formula; symmetry; system; method; remark; quadrupole coupling eQVzz/h of ¹¹B [MHz]; field-gradient asymmetry η
h-BN; P63/mmc; Si on B's site next to a vacancy of N, at the measured lattice, charge +1, spin 1/2, about C2 symmetry, nucleus: B with 2 N at 1.41 to 1.42 Å, with the most spin, mean of 2 alike; HSE06; the sign means little, as η is near 1; 3.35; 0.90